Crystal  Symmetry  Case  Theory  Result
Mg4Bi3  I-43d  neutral Bi interstitial, 28-atom cell, Bi-rich  PBEsol  formation energy 1.0 eV
CdF6GaIn  P312, no. 149  -  DD-RSH-CAM  calculated largest gap near EF 5.522 eV; calculated energy separation between the highest filled and lowest empty states 5.522 eV